Relaxed structures from a DFT study of the gas-phase protolysis Hf(NH2)3F + NH3 → Hf(NH2)4 + HF

They can include metastable forms and fragments. Learned potentials proposed many of the starting structures.

The reactants' complex (1 F, 9 H, 1 Hf and 4 N atoms, singlet), relaxed in ωB97X-D3(BJ):
15
pbc="F F F"
Hf 0.506 -0.16 -0.008
F 1.264 -0.48 -1.786
N -0.873 -1.546 0.675
H -1.877 -1.573 0.566
H -0.603 -2.302 1.29
N 2.15 -0.631 1.132
H 2.216 -0.606 2.141
H 3.042 -0.931 0.762
N 0.192 1.816 0.524
H -0.618 2.404 0.391
H 0.863 2.326 1.084
N -1.38 0.37 -1.502
H -1.561 -0.456 -2.064
H -2.252 0.662 -1.076
H -1.07 1.106 -2.13
